First-principles data

tetragonal Ba$_3$TiO$_5$ (space group No. 140) by rigid-ion Morse (force field) => V/N 18.0 A^3/atom
ScGaO3 (space group C2/m) by MACE-MPA-0 (machine-learned potential) => K$_0$ 149 GPa
rhombohedral Mg$_5$Zn$_2$O$_7$ (space group No. 166), -2.25% uniaxial strain along [11-20] by optB88-vdW => effective mass of electrons 0.34 m_0
tetragonal Pb$_2$TiSnO$_6$ (space group No. 99) by GGA-PBE (remark: doubtful: it includes the strain energy of another functional's geometry) => formation energy from the elements -1.80 eV per atom
TlInAsBr (space group Fmmm), +3% biaxial strain in the (001) plane by PET-MAD-S 1.6 (machine-learned potential) => strain energy E$_s$ 8.714 meV per atom, average in-plane normal stress (+ tensile, − compressive) 1.505 GPa
Au2O2Se (space group I4/mmm) by MACE-MPA-0 (machine-learned potential) => V/N 13.9 A^3/atom
cubic AuLiZn$_2$ (space group No. 225), on the lattice of AuScZn2 by vdW-DF-cx => density of states N(E) averaged over approximately E$_F$ ± 0.2 eV 0.269 states/eV per atom, Fermi-surface average of v$_F$ 12.09 10⁵ m/s, G$_H$ 20.81 GPa, E$_{Hill}$ 55.62 GPa, C11 62.00 GPa, C12 53.92 GPa
monoclinic BiSbTe$_3$ (space group No. 9) by DFT-LDA => calculated bandgap energy 0.21 eV
ScNbO4 (space group P-4m2) by r2SCAN+D3(BJ)-ATM => formation energy from the elements -3.26 eV per atom
rhombohedral La$_2$PbHfO$_6$ (space group No. 148), at 6 GPa by r²SCAN => calculated minimum vertical band gap 2.636 eV
monoclinic Si$_2$GeN$_4$ (space group No. 11), +2% uniaxial strain along [010] by GGA-PBE => calculated bandgap energy 3.46 eV
trigonal AlB$_5$N$_5$P (space group No. 156) by r2SCAN+D3(BJ) => density of states N(E) averaged over approximately E$_F$ ± 0.4 eV 0.117 states/eV per atom
orthorhombic B$_4$N$_3$As (space group No. 25), -0.5% biaxial strain in the (100) plane by GGA-PBEsol => maximum distance from B to its first-shell neighbors 1.669 angstrom, (100) out-of-plane strain 0.249 %
trigonal CoAgCu$_2$Al$_6$ (space group No. 156) by SevenNet-l3i5 (machine-learned potential) => K$_0$ 106 GPa
AgAu3C8 (space group Amm2), on the lattice of AgAu3O8 by rev-vdW-DF2 => average distance from each atom to its closest neighbor 1.708 angstrom, mean distance between the C site and its first-shell neighbors 1.762 angstrom
Mo4S5SeTe2 (space group Cm) by rev-vdW-DF2 => V/N 20.2 A^3/atom
monoclinic SnSSe (space group No. 7) by DFT-LDA (remark: doubtful: it includes the strain energy of another functional's geometry) => formation energy from the elements -0.29 eV per atom
NaRb3H4 (space group Pmmm) by r²SCAN => calculated minimum vertical band gap 2.828 eV
rhombohedral TiPS$_3$ (space group No. 148), -2% biaxial strain in the (0001) plane by PBE+D3(BJ) => (0001) out-of-plane strain 1.751 %
tetragonal Lu$_2$ScAlO$_6$ (space group No. 87) by MACE-MPA-0 (machine-learned potential) => V/N 11.1 A^3/atom
rhombohedral AuRuC$_2$O$_6$ (space group No. 148) by GGA-PBE (remark: doubtful: it includes the strain energy of another functional's geometry) => formation energy from the elements -0.76 eV per atom
tetragonal Sr$_2$PbSnO$_6$ (space group No. 87), at 6 GPa by RPBE => calculated minimum vertical band gap 1.339 eV
trigonal LiAlS$_2$ (space group No. 156) by PET-OMat-S (machine-learned potential) => V/N 20.1 A^3/atom
rhombohedral Hg$_2$SeTe (space group No. 160) by PBE+D4 (remark: without LO-TO splitting) => highest Γ-point phonon frequency 158 cm-1